| crystal | case | method | remark | Ea of the reverse step, with the products adsorbed apart as the reference [eV] |
|---|---|---|---|---|
| bond scission in CH2N* forming HCN* + H* on Al-terminated θ-CuAl2(001) after preadsorption of 8.2 N atoms nm⁻² | slab area 1.46 × 10⁻¹⁴ cm² per cell | RPBE//rev-vdW-DF2 | the surface itself rearranges; the layer rearranges into a higher form than its reference, and a lower one may exist; the layer rearranges into a lower form than its reference; the layer has a lower arrangement that the search missed; the search may have missed a lower arrangement of the layer; may include a further rebuilding of the surface | 0.47 |